Computed values

r²SCAN+rVV10 predicts that trigonal Cs₂F₆IrNa in P3̄m1 has a net magnetic moment μ of 0.00 μ_B/atom. r²SCAN+rVV10 predicts that monoclinic MnSb₄Se₇ in C2/m has a net magnetic moment μ of 0.00 μ_B/atom. r2SCAN predicts that orthorhombic CdF₆Pd₂ in Pmn2₁ has a net magnetic moment μ of 0.00 μ_B/atom. r2SCAN gives tetragonal SnTe₅Tl₂ in I4/mcm a net magnetic moment μ of 0.00 μ_B/atom. r2SCAN predicts that LaAuS2 in R-3m has a net magnetic moment μ of 0.00 μ_B/atom. r2SCAN predicts that tetragonal CdGeNa₂O₄ in I4̄ has a net magnetic moment μ of 0.00 μ_B/atom. r2SCAN predicts that rhombohedral Cl₉CrTl₃W in R3m has a net magnetic moment μ of 0.00 μ_B/atom. HSE06 gives tetragonal LiNa₂PS₄ in I4̄ a net magnetic moment μ of 0.00 μ_B/atom. r2SCAN predicts that monoclinic GeO₄Re in C2/m has a net magnetic moment μ of 0.00 μ_B/atom. r2SCAN gives cubic AgCs₂F₆Tl in Fm3̄m a net magnetic moment μ of 0.00 μ_B/atom. r2SCAN gives tetragonal CuFeO₆Sr₂ in P4/mmm a net magnetic moment μ of 0.00 μ_B/atom. r2SCAN predicts that orthorhombic AgCs₃Sn₄ in Pmmn has a net magnetic moment μ of 0.00 μ_B/atom. r²SCAN+rVV10 gives monoclinic Hg₃O₃ScTl₃ in C2/m a net magnetic moment μ of 0.00 μ_B/atom. r2SCAN gives tetragonal CaMnO₄ in I4₁/amd a net magnetic moment μ of 0.17 μ_B/atom. PBE gives simple hexagonal Si in P6/mmm a net magnetic moment μ of 0.00 μ_B/atom. PBE predicts that KLaO2 in P63/mmc has a net magnetic moment μ of 0.00 μ_B/atom. r²SCAN+rVV10 gives rhombohedral ReCl₃ (rhenium trichloride) in R32 a net magnetic moment μ of 0.00 μ_B/atom. r2SCAN gives BaIrSbF in P4/mmm a net magnetic moment μ of 0.00 μ_B/atom. r2SCAN predicts that triclinic Al₇Pt₂Rh₄ in P1̄ has a net magnetic moment μ of 0.00 μ_B/atom. r2SCAN gives rhombohedral Co₉P in R32 a net magnetic moment μ of 1.56 μ_B/atom. PBE gives tetragonal Li₂CrO₄ (lithium chromate) in I4̄2d a net magnetic moment μ of 0.00 μ_B/atom. PBE predicts that orthorhombic AuIn₂La in Cmcm has a net magnetic moment μ of 0.00 μ_B/atom. r2SCAN gives ScIn7 in P4/mmm a net magnetic moment μ of 0.00 μ_B/atom. r²SCAN+U predicts that rhombohedral Ca₃WO₆ (tricalcium tungstate) in R3̄c has a net magnetic moment μ of 0.00 μ_B/atom. HSE06 predicts that MgC2 in P42/mnm has a net magnetic moment μ of 0.00 μ_B/atom. rev-vdW-DF2 predicts that rhombohedral AgDyS₂ in R3̄m (remark: 4f moments left out) has a net magnetic moment μ of 0.00 μ_B/atom. r2SCAN predicts that orthorhombic LaNi₄Rh in Cmmm has a net magnetic moment μ of 0.37 μ_B/atom. r2SCAN gives Fe2HfN2 in P-3m1 a net magnetic moment μ of 0.00 μ_B/atom. r²SCAN+D4 gives AuTe2I in Pmma a net magnetic moment μ of 0.00 μ_B/atom. r²SCAN+rVV10 gives orthorhombic BaCaCs₂Sb₂ in Pccm a net magnetic moment μ of 0.00 μ_B/atom. PBE predicts that cubic barium yttrium tantalate has a net magnetic moment μ of 0.00 μ_B/atom. PBE gives NbRh3 in Pm-3m a net magnetic moment μ of 0.00 μ_B/atom.